First-principles data

ScGa2N3 (Cmc21), (110) surface, 9.7 Å film; DFT-LDA; electron affinity: 2.94 eV